With DFT (r2SCAN), we obtain for AlB2Mn2 MAB phase (+3% biaxial strain in the (001) plane) a magnetization M of 0.3 μB/atom.
With DFT (PBEsol), we obtain for BiCrO3 in R3c a magnetization M of 0.0 μB/atom. As measured, BiCrO3 (C2/c) has a saturation moment per atom of 0.01 μB (in a saturating field, approximate weak net moment of antiferromagnet, below 120 K).
With r2SCAN+rVV10, we obtain for tetragonal MnN (-3% uniaxial strain along [110]) a magnetization M of 0.0 μB/atom.
Calculations on AlNi2Rh in #123 (on the lattice of Pt2RhAl) with HISS yield a magnetization M of 0.5 μB/atom.
Calculations on Mn5Si in #65 (at 2 GPa) with DFT (PBEsol) yield a magnetization M of 0.5 μB/atom.
Calculations on AlCoIrZr in #216 with TPSS yield a magnetization M of 0.2 μB/atom.
With vdW-DF-cx, we obtain for FeMnTe2 in #115 a magnetization M of 0.9 μB/atom.
Calculations on CsCl-type CoTi (+2% biaxial strain in the (110) plane) with DFT (PBEsol) yield a magnetization M of 0.4 μB/atom.
With hybrid DFT (HSE06), we obtain for Co4FeNi in #156 a magnetization M of 2.0 μB/atom.
Calculations on AlCo2Rh in #123 with r2SCAN+rVV10 yield a magnetization M of 1.0 μB/atom.
With TASK, we obtain for BaCrNiAs2 in I-4m2 (+1.2% biaxial strain in the (100) plane) (remark: doubtful) a magnetization M of 0.4 μB/atom.
With r2SCAN+rVV10, we obtain for Ba3NiO4 in #167 (-1.2% uniaxial strain along [11-20]) a magnetization M of 0.2 μB/atom.
With HSEsol, we obtain for Gd3AlC in Pm-3m a magnetization M of 4.2 μB/atom.
With DFT (r2SCAN), we obtain for Co6MoTa in #187 (on the lattice of TaMoRh6) (remark: doubtful) a magnetization M of 0.7 μB/atom.
Calculations on Mn3Si in #223 with DFT-LDA yield a magnetization M of 0.3 μB/atom.
Calculations on EuLaZn3In in P3m1 with PBEsol+SOC yield a magnetization M of 1.2 μB/atom.
Calculations on Fe2WZr in #123 with hybrid DFT (HSE06) yield a magnetization M of 0.8 μB/atom.
Calculations on Al2Co2GaIr in #139 with PBEsol+SOC yield a magnetization M of 0.1 μB/atom.
Calculations on TiPd2Zn3 in P4mm with LDA (VWN) yield a magnetization M of 0.1 μB/atom.
Calculations on Cu3Au-type MnNi3 (-1% uniaxial strain along [110]) with DFT (r2SCAN) yield a magnetization M of 1.4 μB/atom. As measured, unstrained MnNi3 (Pm-3m) has a saturation moment per atom of 1.015 μB (ordered, annealed 3 weeks at 470 C, extrapolated to infinite field and 0 K, specific magnetization).
Calculations on CoNi2Pd in #123 with r2SCAN+rVV10 yield a magnetization M of 1.0 μB/atom.
With LDA+U, we obtain for AgCuF6 in #149 (+2.4% shear strain between [11-20] and [1-100]) a magnetization M of 0.0 μB/atom.
Calculations on Ga3GdO6 in #146 (-1.2% uniaxial strain along [0001]) with PBEsol+SOC yield a magnetization M of 0.7 μB/atom.
With optB86b-vdW, we obtain for Fe5Ga2Ni in #139 (-2% biaxial strain in the (100) plane) a magnetization M of 1.5 μB/atom.